Calculated properties

| compound | space group | functional | result |
|---|---|---|---|
| Y2PdPt3Ga2 | P3m1 | r²SCAN | C11 204 GPa; C12 129 GPa; C13 90.6 GPa; C33 184 GPa; C44 47.8 GPa; C14 0.1 GPa |
| EuIBr | Pnma | r2SCAN+rVV10 | C11 54.5 GPa; C12 27.2 GPa; C13 20.5 GPa; C22 45.8 GPa; C23 30.6 GPa; C33 56.8 GPa |
| SrPdSbO6 | P312 | r²SCAN | C11 194 GPa; C12 119 GPa; C13 63.2 GPa; C33 105 GPa; C44 41.7 GPa; C15 -17.2 GPa |
| BaSm2ZnO5 | Pnma | r²SCAN | C11 231 GPa; C12 75.3 GPa; C13 92.5 GPa; C22 275 GPa; C23 73.5 GPa; C33 205 GPa |
| CaMg2In9 | P4/mmm | r²SCAN | C11 60.7 GPa; C12 34.3 GPa; C13 36.4 GPa; C33 61.4 GPa; C44 11.7 GPa; C66 14.9 GPa |
| LuCuW2O8 | P2/c | r²SCAN | C11 248 GPa; C12 81.7 GPa; C13 112 GPa; C22 138 GPa; C23 82.0 GPa; C33 207 GPa |
| ZrTi4Rh | C2/m | r²SCAN | C11 216 GPa; C12 89.3 GPa; C13 80.7 GPa; C22 194 GPa; C23 101 GPa; C33 194 GPa |
| Fe3Cr12S20 | P-1 | r²SCAN | C45 4.3 GPa; C46 2.4 GPa; C56 -1.0 GPa |